{"formula": "Z-phase CrNbN", "xc": "r2SCAN+rVV10", "largest atomic moment [μB]": 1.26, "magnetisation [T]": 0.00, "size of the spin polarisation at Fermi level [%]": 0.0, "lead of parallel spins over the best other order [meV per magnetic atom]": -42}
{"formula": "tetragonal SnWO4", "sg": "I4_1/a, #88", "xc": "DFT-r2SCAN", "net moment [μB/atom]": 0.00}
{"formula": "hexagonal Sc3Rh3SiP2", "sg": "P-62m, #189", "xc": "DFT-PBEsol", "density [g/cm³]": 6.61, "states at Fermi level [per eV per atom]": 0.55}
{"formula": "hexagonal K2Ga6Ge", "sg": "P6/m, #175", "case": "wavelength: 633, thickness: 10", "xc": "DFT-PBE", "least plasma energy over polarisations [eV]": 1.10, "reflectance at 633 nm [%]": 71, "plasmonic quality −ε1/ε2 at 633 nm": 6.19, "lightness L*": 88, "redness a*": 1, "yellowness b*": -3}